First-principles data

When the neutral Al vacancy (site 8 of 8) in ordered AlP0.375As0.625 (R3m, No. 160) (48-atom host supercell, chemical potentials taken from the elemental phases) is calculated with GGA-PBEsol, the formation enthalpy is 3.91 eV. We ran GGA-PBEsol on a neutral O vacancy (site 3 of 4) in Sr3VMnO8 (R3m) (26-atom cell, from the pure elements) and found that its formation enthalpy is 4.56 eV. We ran GGA-PBEsol on a neutral Si vacancy (next to 1 Ge and 3 Si) in SiGe (Ama2) (32-atom cell, Ge-rich) (remark: doubtful: a label or description may not fit the structure that was computed) and found that its formation enthalpy is 2.24 eV. We ran GGA-PBE on the neutral Mg vacancy (site 2 of 2) in ordered Mg0.375Zn0.625O (Amm2, No. 38) (32-atom host supercell, chemical potentials taken from the elemental phases) (remark: doubtful: it includes the strain energy of another functional's geometry) and found that its formation enthalpy is 8.20 eV. We ran r²SCAN+rVV10 on a neutral Sb-on-Ga antisite (site 4 of 4) in Ga4Al3Sb7 (R3m) (42-atom cell, from the pure elements) (remark: doubtful: it includes the strain energy of another functional's geometry) and found that its formation enthalpy is 2.04 eV. We ran r²SCAN+rVV10 on the neutral Ga vacancy (site 2 of 4) in ordered Ga0.5Al0.5As0.375Sb0.625 (P1, No. 1) (32-atom host supercell, chemical potentials taken from the elemental phases) and found that its formation enthalpy is 2.68 eV. We ran GGA-PBEsol on the neutral P vacancy (next to 2 Al and 2 Ga) in ordered Ga0.25Al0.75P0.75As0.25 (Cm, No. 8) (32-atom supercell, -1% in-plane biaxial strain, (001)-oriented in the ordered crystal's frame, pure-element reservoirs) and found that its formation enthalpy is 3.55 eV. We ran GGA-PBE on the neutral S vacancy in ordered ZnS0.5Se0.5 (P-4m2, No. 115) (32-atom host supercell, chemical potentials taken from the elemental phases) and found that its formation enthalpy is 3.53 eV. We ran PET-OMAD-S (machine-learned potential) on a neutral In self-interstitial in In5AlP4As2 (P3m1, No. 156) (36-atom host supercell, chemical potentials taken from the elemental phases) and found that its formation enthalpy is 1.97 eV. When a neutral Ge antisite on the Si site in GeSiN2O (Cm, No. 8) (30-atom host supercell, chemical potentials taken from the elemental phases) is calculated with GGA-PBE (remark: doubtful: it includes the strain energy of another functional's geometry), the formation enthalpy is 2.82 eV. When the neutral N vacancy (site 3 of 8) in GeSi2N4 (Pm, No. 6) (28-atom host supercell, chemical potentials taken from the elemental phases) is calculated with GGA-PBE (remark: doubtful: it includes the strain energy of another functional's geometry), the formation enthalpy is 5.15 eV. We ran MACE-MPA-0+D3(BJ) (machine-learned potential) on a neutral As self-interstitial in CuAu-I Ga0.5Al0.5As (32-atom host supercell, chemical potentials taken from the elemental phases) and found that its formation enthalpy is 2.89 eV.